* PtB2O4 (C2/c): vdW-DF2 theoretical electronic band gap 0.00 eV